{"formula": "tetragonal YAuZn2Ge", "sg": "I4mm, tetragonal", "xc": "WC", "formation energy [eV/atom]": -0.57}
{"formula": "orthorhombic AlB3N4", "sg": "Imm2, orthorhombic", "xc": "PET-MAD-S 1.6+D3(BJ) (machine-learned potential)", "formation energy [eV/atom]": -0.99}
{"formula": "trigonal Nb5WC3N3", "sg": "P3m1, trigonal", "xc": "BLYP", "remark": "doubtful: it includes the strain energy of another functional's geometry", "formation energy [eV/atom]": -0.74}
{"formula": "CSe2", "sg": "P-3m1", "xc": "vdW-DF2", "formation energy [eV/atom]": 1.46}
{"formula": "rhombohedral SrGeBr6", "sg": "R-3m, rhombohedral", "xc": "r²SCAN", "formation energy [eV/atom]": -1.30}
{"formula": "tetragonal TaRu4", "sg": "I4/m, tetragonal", "xc": "MACE-MPA-0 (machine-learned potential)", "formation energy [eV/atom]": -0.08}
{"formula": "tetragonal HfPd6Sn", "sg": "P4/mmm, tetragonal", "xc": "mBEEF", "formation energy [eV/atom]": -0.77}
{"formula": "AsTaO4", "sg": "Cmc21", "xc": "r²SCAN", "formation energy [eV/atom]": -2.26}
{"formula": "tetragonal TaNi4Al5", "sg": "P4/mmm, tetragonal", "xc": "LDA", "remark": "doubtful: it includes the strain energy of another functional's geometry", "formation energy [eV/atom]": -0.61}
{"formula": "orthorhombic Zr5Ga6", "sg": "Cmmm, orthorhombic", "xc": "PBEsol", "formation energy [eV/atom]": -0.63}
{"formula": "tetragonal ordered Cd0.2Hg0.8S", "sg": "I-4, tetragonal", "xc": "r²SCAN", "formation energy [eV/atom]": -0.31}
{"formula": "monoclinic Y3Ga2PbGe", "sg": "Cm, monoclinic", "xc": "HSE06", "formation energy [eV/atom]": -0.75}